First-principles data

| crystal | symmetry | functional | result |
|---|---|---|---|
| tetragonal CaCoAuGe2 | I-4m2 | HSEsol | density of states within about 0.4 eV of the Fermi level 0.279 states/eV per atom; spin polarisation near the Fermi level -6.10 %; largest spin moment on one atom 1.968 μB |
| L12 TaRh3 | - | OFR2 | density of states within about 0.4 eV of the Fermi level 0.588 states/eV per atom |